Simulation summary

(10-10) Fe₃As surface (space group #194), 8.7 Å slab | mBEEF | work function: 4.6 eV
La2Zr3Zn2, (11-20) film, about 8 Å thick (on the ordered crystal's own axes) | PBEsol | work function: 3.4 eV
A15 V₃Au, silver replacing vanadium, substitution level 1/24 | r2SCAN+SOC (remark: doubtful: it includes the strain energy of another functional's geometry) | substitutional energy: 1.1 eV
(100) Ag₃PTe₄ surface (space group #31), 4.3 Å slab | HSE06 | calculated direct band gap: 1.213 eV
(001) Hf₂Ta₃ surface (space group #12), 8.7 Å slab | r2SCAN | nearest-neighbor distance averaged over all atoms: 2.753 Å | slab thickness between the outermost nuclei: 8.008 Å | minimum atomic pair distance r_min: 2.654 Å
(100) Np₂Pd₂In surface (space group #127), 3.8 Å slab | r2SCAN (remark: not the ground state) | work function: 2.8 eV
In₄GaAlN₆ (space group #143), neutral nitrogen interstitial, cell size N_atoms = 36 | HSE06 | calculated E_gap (HOMO-LUMO): 0.588 eV | total spin moment m_s of the cell: 1 μ_B | maximum local spin moment: 0.276 μ_B
Cd3Zn2S2Te3 (space group R3m) | HSE06 | lattice parameter a: 4.322 Å | c lattice constant: 53.35 Å | density ρ: 5.280 g cm⁻³ | nearest-neighbor distance averaged over all atoms: 2.581 Å | minimum atomic pair distance r_min: 2.330 Å